{"formula": "zinc-blende GaP", "sg": "F-43m, no. 216", "case": "H interstitial neighboring Mg incorporated on the Ga sublattice, charge -1, spin 1/2, about Cs symmetry, nucleus: P with 1 H at 1.55 Å, 3 Ga at 2.34 to 2.49 Å and 1 Mg at 2.49 Å, 2.49 Å from the atom with the most spin", "xc": "PBEsol on HSE06 geometries", "remark": "this charge is never the stable one; the isotropic part lacks core polarization; in a test radical the isotropic part was over 25% off the all-electron value", "isotropic hfcc a(³¹P) [MHz]": 462, "axial hyperfine parameter b of phosphorus-31 (with A∥ = a + 2b) [MHz]": -16.3}